Calculated properties

[DFT (r2SCAN)] RbSrRuO3 [C2/m, #12]: theoretical minimum direct band gap = 1.02 eV
[r2SCAN+U] RbMnCl2F [P4/mmm, #123]: mean Bader charge on rubidium atoms = 0.87 e, mean Bader charge on manganese atoms = 1.55 e, mean Bader charge on chlorine atoms = -0.79 e, mean Bader charge on fluorine atoms = -0.83 e